At the r2SCAN+rVV10 level, Na2Sn2S3 [Cm] shows an elastic shear modulus of 16 GPa and a Young's modulus of 40 GPa.

In experiments on ZnO (P63mc), the thermal conductivity is 60 W/(m K) (ceramic, 298 K, 0.5% porosity). At the Boltzmann equation in r2SCAN level, wurtzite zinc(II) oxide shows a fraction of the phonon thermal conductivity carried by interband tunneling at 300 K (r2SCAN BTE) of 0.20 %, a κL,max/κL,min at 300 K (r2SCAN, BTE) of 1.14, a lowest directional κL at 300 K (r2SCAN, phonon BTE) of 46.45 W/m·K, a mean phonon Γ/ω at 300 K (r2SCAN BTE) of 0.77 % and a r2SCAN direction-averaged lattice thermal conductivity κL at 300 K of 48.6 W/m·K.